First-principles data

r2SCAN+rVV10 predicts that the reaction O-H* + Mn(MeCp)(CO)3 → O-Mn(CO)3* + MeCpH (first ligand exchange) on alpha-cristobalite SiO2 (101) surface, single silanol coverage 4.9 /nm² (1.63 nm² cell) has an interatomic distance of the newly created Mn-O bond in the reaction product of 1.82 Å.